Simulation summary

Within r2SCAN+rVV10, CoNi4Si10 (Immm) is found to have a DOS within ~0.4 eV of EF of 0.182 states/eV per atom. A neutral Ar interstitial defect in ThCu2 (P6/mmm) (36-atom cell) was studied in PBEsol, where its DOS within ~0.4 eV of EF equals 0.699 states/eV per atom.